## alpha-Mg3Bi2 (P-3m1)
LDA results
cell volume per atom: 27.3 Å³ per atom

## tetragonal Zr2PbCaO6 (P4/mmm)
r2SCAN results
remark: without LO-TO splitting
highest-frequency Γ mode without LO–TO splitting: 792 cm^-1